Calculated properties

r²SCAN run on Ru2Rh3CoAl6 [I4/mmm], neutral Ru-on-Rh antisite (site 2 of 2), 24-atom cell finished: mean outward shift of the defect site's first shell of neighbours = -0.024 Å, largest shift of a host atom = 0.026 Å
rSCAN run on CoNiSi4 [Pmmn], Ru substituting for Co, 1 in 4 (remark: doubtful: it includes the strain energy of another functional's geometry) finished: substitution energy = 0.56 eV